Calculated properties

| Formula | Space group | experiment | Method | Remark | Result |
|---|---|---|---|---|---|
| Al5La3O12 garnet | - | - | r²SCAN | - | highest phonon frequency 804 cm-1; mean phonon frequency 403 cm-1; Debye temperature of the mean phonon frequency 773 K; widest phonon gap 36 cm-1; zero point energy 74.9 meV/atom; isochoric specific heat at 298 K 0.485 J/(g K) |
| MnP-type ZrTe | - | - | r²SCAN | - | highest phonon frequency 207 cm-1; mean phonon frequency 140 cm-1; Debye temperature of the mean phonon frequency 268 K; widest phonon gap 0 cm-1; zero point energy 26.0 meV/atom; isochoric specific heat at 298 K 0.219 J/(g K) |
| monoclinic ordered GeSe0.5S0.5 | P21/m | - | r2SCAN+rVV10 | - | highest phonon frequency 318 cm-1; highest longitudinal phonon frequency at gamma 317 cm-1; mean phonon frequency 157 cm-1; Debye temperature of the mean phonon frequency 302 K; widest phonon gap 34 cm-1; zero point energy 29.3 meV/atom |
| Ge3N4 | P31c | - | r²SCAN | - | highest phonon frequency 909 cm-1; highest longitudinal phonon frequency at gamma 909 cm-1; mean phonon frequency 477 cm-1; Debye temperature of the mean phonon frequency 914 K; widest phonon gap 269 cm-1; zero point energy 88.6 meV/atom |
| tetragonal WZn2SrN4 | I-42m | - | r²SCAN | - | highest phonon frequency 906 cm-1; mean phonon frequency 337 cm-1; Debye temperature of the mean phonon frequency 646 K; widest phonon gap 152 cm-1; zero point energy 62.7 meV/atom; isochoric specific heat at 298 K 0.340 J/(g K) |
| NaEu(CO3)2 | Pmc21 | - | r²SCAN | has imaginary modes; may be too low, without LO-TO splitting | highest phonon frequency 1523 cm-1 |
| Ba2Ni3F10 | C2/m | - | r2SCAN+U | - | highest phonon frequency 523 cm-1; highest longitudinal phonon frequency at gamma 523 cm-1; mean phonon frequency 247 cm-1; Debye temperature of the mean phonon frequency 473 K; widest phonon gap 0 cm-1; zero point energy 45.9 meV/atom |
| monoclinic ordered SnTe0.5Se1.5 | Pm | - | r2SCAN+rVV10 | may be too low, without LO-TO splitting | highest phonon frequency 241 cm-1 |
| monoclinic AuRbH4 | C2/c | - | r²SCAN | - | highest phonon frequency 2154 cm-1; mean phonon frequency 745 cm-1; Debye temperature of the mean phonon frequency 1429 K; widest phonon gap 903 cm-1; zero point energy 138.6 meV/atom; isochoric specific heat at 298 K 0.288 J/(g K) |
| monoclinic MnYBaTe4 | P21/m | - | r2SCAN+rVV10 | has imaginary modes; may be too low, without LO-TO splitting | highest phonon frequency 244 cm-1 |
| Ba4Mn3O7(BO3) | Amm2 | - | r2SCAN+U | - | highest phonon frequency 1318 cm-1; highest longitudinal phonon frequency at gamma 1318 cm-1; mean phonon frequency 332 cm-1; Debye temperature of the mean phonon frequency 638 K; widest phonon gap 233 cm-1; zero point energy 61.8 meV/atom |
| monoclinic PtGeS3 | C2/m | - | r2SCAN+rVV10 | - | highest phonon frequency 438 cm-1; highest longitudinal phonon frequency at gamma 434 cm-1; mean phonon frequency 240 cm-1; Debye temperature of the mean phonon frequency 460 K; widest phonon gap 79 cm-1; zero point energy 44.6 meV/atom |
| triclinic AgY3O6 | P-1 | - | r²SCAN | - | highest phonon frequency 655 cm-1; highest longitudinal phonon frequency at gamma 655 cm-1; mean phonon frequency 323 cm-1; Debye temperature of the mean phonon frequency 620 K; widest phonon gap 0 cm-1; zero point energy 60.1 meV/atom |
| cubic V2Si2O7 | Fd-3m | - | r2SCAN+U | - | highest phonon frequency 982 cm-1; mean phonon frequency 493 cm-1; Debye temperature of the mean phonon frequency 946 K; widest phonon gap 0 cm-1; zero point energy 91.7 meV/atom; isochoric specific heat at 298 K 0.646 J/(g K) |
| triclinic AlKH4P4O14 | P-1 | - | r2SCAN+rVV10 | - | highest phonon frequency 3037 cm-1; highest longitudinal phonon frequency at gamma 3037 cm-1; mean phonon frequency 704 cm-1; Debye temperature of the mean phonon frequency 1350 K; widest phonon gap 1354 cm-1; zero point energy 130.9 meV/atom |
| hexagonal Be4NaSbO7 | P63mc | - | r²SCAN | - | highest phonon frequency 1005 cm-1; highest longitudinal phonon frequency at gamma 1005 cm-1; mean phonon frequency 519 cm-1; Debye temperature of the mean phonon frequency 995 K; widest phonon gap 47 cm-1; zero point energy 96.5 meV/atom |
| orthorhombic AlAu2 | Pnma | - | r²SCAN | - | highest phonon frequency 307 cm-1; mean phonon frequency 127 cm-1; Debye temperature of the mean phonon frequency 243 K; widest phonon gap 13 cm-1; zero point energy 23.6 meV/atom; isochoric specific heat at 298 K 0.170 J/(g K) |
| AgInSeS | I212121 | - | r2SCAN+rVV10 | - | highest phonon frequency 331 cm-1; highest longitudinal phonon frequency at gamma 331 cm-1; mean phonon frequency 148 cm-1; Debye temperature of the mean phonon frequency 283 K; widest phonon gap 38 cm-1; zero point energy 27.5 meV/atom |
| triclinic Ta2InBiO8 | P-1 | - | r²SCAN | - | highest phonon frequency 875 cm-1; mean phonon frequency 338 cm-1; Debye temperature of the mean phonon frequency 649 K; widest phonon gap 0 cm-1; zero point energy 62.9 meV/atom; isochoric specific heat at 298 K 0.287 J/(g K) |
| monoclinic HfCu2Te2Se | C2/m | - | r²SCAN | - | highest phonon frequency 224 cm-1; highest longitudinal phonon frequency at gamma 222 cm-1; mean phonon frequency 129 cm-1; Debye temperature of the mean phonon frequency 247 K; widest phonon gap 13 cm-1; zero point energy 23.9 meV/atom |
| orthorhombic As | Cmce | As (rhombohedral, R-3m): Debye temperature = 275 K (298 K, calorimetric) | r2SCAN+rVV10 | - | highest phonon frequency 270 cm-1; mean phonon frequency 163 cm-1; Debye temperature of the mean phonon frequency 312 K; widest phonon gap 64 cm-1; zero point energy 30.2 meV/atom; isochoric specific heat at 298 K 0.313 J/(g K) |
| monoclinic CoLi2Cl4 | P2/m | - | r2SCAN+U | - | highest phonon frequency 363 cm-1; highest longitudinal phonon frequency at gamma 363 cm-1; mean phonon frequency 186 cm-1; Debye temperature of the mean phonon frequency 357 K; widest phonon gap 0 cm-1; zero point energy 34.6 meV/atom |
| monoclinic ZnMgGe2O6 | C2/c | - | r²SCAN | - | highest phonon frequency 890 cm-1; highest longitudinal phonon frequency at gamma 879 cm-1; mean phonon frequency 399 cm-1; Debye temperature of the mean phonon frequency 765 K; widest phonon gap 112 cm-1; zero point energy 74.2 meV/atom |
| trigonal Mg2SrS3 | P-3m1 | - | r²SCAN | - | highest phonon frequency 368 cm-1; highest longitudinal phonon frequency at gamma 368 cm-1; mean phonon frequency 198 cm-1; Debye temperature of the mean phonon frequency 380 K; widest phonon gap 0 cm-1; zero point energy 36.8 meV/atom |